DFT results

* bcc Mo Σ9 (114)[1-10] symmetrical tilt grain boundary containing Mg, occupying Mo lattice sites, 1.19 solutes per nm²: DFT-r2SCAN minimum Mg-Mo internuclear distance 2.81 Å, net atomic charge of the Mg solute from Bader analysis 1.57 e, segregation-induced normal expansion of the grain boundary, relative to the undecorated boundary 0.04 Å
* amorphous InGaZnO4 (cooled at 3 K/ps), Ga atom (bonded to 5 O; 2.91 Å from the defect) at interstitial H (charge +1; as a hydroxyl; nearest metals Zn at 2.4 Å, Zn at 2.5 Å, In at 2.6 Å, Ga at 2.9 Å and In at 3.0 Å): HSE06 on r2SCAN geometries (remark: such values missed their lab check; a learned potential made the glass; includes a lasting rearrangement of the glass) C_Q(⁷¹Ga) -22.4 MHz